Simulation summary

compound	symmetry	theory	result
hexagonal EuReH₉	P6₃/mmc	r2SCAN	absolute local spin moment on Eu including SOC 6.73 μB; total spin magnetic moment with spin-orbit coupling 6.98 μB per formula unit
monoclinic Cs₂VBr₄F₂	C2/m	r2SCAN+U+rVV10	Vzz at the F nucleus 4.74 ×10²¹ V/m²; EFG asymmetry parameter η at the F site 0.16
rhombohedral Co₂NiPtAl₄	R3̄m	r2SCAN	DOS at EF with SOC 0.21 per eV per atom; cohesive energy Ec including the spin-orbit interaction 4.87 eV atom⁻¹
Ca4MgGa2	R-3m	r2SCAN	Ca 3d projected DOS at the Fermi level (states/eV per Ca atom) 0.40; Ga 4s projected DOS at the Fermi level (states/eV per Ga atom) 0.003; Ga 4p projected DOS at the Fermi level (states/eV per Ga atom) 1.25
monoclinic Ag₄TeS	C2/c	r2SCAN	reflection dip wavelength λ_dip 410 nm; R_min at the reflectivity dip 30 %
tetragonal Co₂Rh₄GaAl	P4/mmm	r2SCAN	mean atoms-in-molecules (AIM) basin volume for Co 10.2 Å^3; mean atoms-in-molecules (AIM) basin volume for Rh 17.1 Å^3; mean atoms-in-molecules (AIM) basin volume for Ga 10.8 Å^3; mean atoms-in-molecules (AIM) basin volume for Al 5.2 Å^3
trigonal Ba₃Mn₂PuO₉	P3̄m1	r2SCAN+U	theoretical energy gap 0.00 eV
triclinic C₈H₅CuN₇O₂	P1̄	r2SCAN+rVV10 shifted to the HSE06 gap	E_onset (direct absorption, α = 1/μm) 3.71 eV; theoretical onset energy in excess of the band gap Eg 0.44 eV; E_onset (direct absorption, α = 10/μm) 4.98 eV; absorption coefficient at 589 nm from direct transitions 0.00 per μm; ideal PCE at 0.5 μm absorber thickness (direct transitions only) 0.4 %